Formula & System & Functional & Remark & Initial-state Ga 1s core-level binding energy shift relative to the Ga average in the defect-free film [eV] & Initial-state gallium 1s core-electron binding energy minus that of the same atom without the defect [eV] \\
\hline
amorphous InGaZnO4 of low density (4.75 g/cm³) & Ga atom (bonded to 4 O; 3.57 Å from the defect) at an O vacancy holding one H (charge +1; as H on metal; the missing O was bonded to 2 Ga and 1 Zn; nearest metals Ga at 1.7 Å, Ga at 1.9 Å, Zn at 2.3 Å, Ga at 3.6 Å and In at 3.8 Å) & r²SCAN & not checked against measurements; a learned potential made the glass; without the cell's charged background, about 0.2 eV higher per unit of positive charge; with the core hole its sign may differ & 0.01 & 0.01 \\